mTASK predicts that LiTlO2 (P3m1) has an electron effective mass m* of 0.44 m_0.
PBEsol predicts that Mg6S2Te3Se (P1) has an electron effective mass m* of 0.19 m_0.
r2SCAN gives Rb3AuCl2 (I4/mmm) an electron effective mass m* of 0.49 m_0.
r2SCAN gives CsK2OCl (P4/mbm) an electron effective mass m* of 0.42 m_0.
LDA gives RbNaTiO3 (Cmcm) an electron effective mass m* of 1.42 m_0.
r2SCAN gives RbYIn2I6 (R3) (remark: doubtful) an electron effective mass m* of 1.81 m_0.
PBEsol predicts that HfZr3O8 (P2/m) (remark: doubtful) has an electron effective mass m* of 0.82 m_0.
PBEsol gives PbFCl-type LaSeF (P4/nmm) an electron effective mass m* of 0.43 m_0.
TASK predicts that BaCa2Br6 (P-31m) has an electron effective mass m* of 1.13 m_0.
PBEsol+D3 gives NaH2I (P21/m) an electron effective mass m* of 0.54 m_0.
r2SCAN gives K2MgGeS4 (I-42m) an electron effective mass m* of 0.74 m_0.
LDA gives Cu2GaBSe4 (I-4) an electron effective mass m* of 0.11 m_0.
rSCAN predicts that BaPbTe2 (R-3m) has an electron effective mass m* of 0.24 m_0.
HSE06 predicts that GdZnAsO (R-3m) (remark: doubtful) has an electron effective mass m* of 0.65 m_0.
PBEsol gives KBrCl2 (R-3m) an electron effective mass m* of 1.02 m_0.
r²SCAN+D3(BJ) predicts that AuNCO (Cmcm) has an electron effective mass m* of 0.84 m_0.
r2SCAN predicts that CsRbAu2 (P4/mmm) has an electron effective mass m* of 0.26 m_0.
PBEsol predicts that KTaSe2 (P-6m2) has an electron effective mass m* of 0.53 m_0.
PBEsol gives CdHgZn2Se4 (P-42m) (remark: doubtful: the gap is so narrow that the bands may be inverted) an electron effective mass m* of 0.03 m_0.
PBEsol gives GaNbO4 (I41md) an electron effective mass m* of 1.02 m_0.
MS2 gives SrHOBr (P63mc) an electron effective mass m* of 0.37 m_0.
rVV10 gives Ca2HgI4 (R-3m) an electron effective mass m* of 0.83 m_0.
r²SCAN+D3(BJ) predicts that AgH4MoNO4 (I-4) has an electron effective mass m* of 0.83 m_0.
r2SCAN predicts that Ba2Ga4SeS3Te4 (Pm) has an electron effective mass m* of 0.40 m_0.
HSE06 gives CaInAsO (P63mc) an electron effective mass m* of 0.17 m_0.
vdW-DF-cx gives KAuH2 (Immm) an electron effective mass m* of 0.35 m_0.
PBEsol gives ScInN2 (P-4m2) an electron effective mass m* of 0.27 m_0.
r2SCAN predicts that Cs2K2ZnSb2 (R-3m) has an electron effective mass m* of 0.28 m_0.
MGGAC predicts that KHSe (Ama2) has an electron effective mass m* of 0.50 m_0.
BEEF-vdW gives Sr2ZnO3 (Immm) an electron effective mass m* of 0.39 m_0.
r2SCAN gives SrTiIrGa (F-43m) an electron effective mass m* of 0.94 m_0.
LDA predicts that PdPtSn2S8 (P-1) (remark: doubtful: the gap is so narrow that the bands may be inverted) has an electron effective mass m* of 0.57 m_0.